Fe5Co (Amm2, orthorhombic), ε = +2.4% along [100], all other strain components zero / r²SCAN / DOS within ~0.2 eV of EF: 0.939 states/eV per atom / spin polarization ratio near the Fermi energy: -74.04 % / highest spin moment of any atom: 2.629 μB
EuMg5 (P6/mmm) / HSE06 / DOS within ~0.2 eV of EF: 0.522 states/eV per atom / spin polarization ratio near the Fermi energy: -4.50 % / highest spin moment of any atom: 7.059 μB
CoRh2Nb (P4/mmm, tetragonal) / vdW-DF-cx / DOS within ~0.2 eV of EF: 0.712 states/eV per atom / Fermi velocity averaged over the Fermi surface: 4.046 10⁵ m/s
Mo3HfN4 (C2/m, monoclinic) / vdW-DF-cx / DOS within ~0.2 eV of EF: 0.355 states/eV per atom